First-principles data

Q: What does r²SCAN give for Ir-193 Moessbauer spectrometry of Na$_{2}$GeIr$_{2}$S$_{6}$ [C2/m, monoclinic]?
A: The Ir quadrupole splitting is 1.22 mm/s, the principal EFG component V$_{zz}$ at the Ir site is 7.78 ×10²¹ V/m² and the η$_{Q}$(Ir) is 0.29.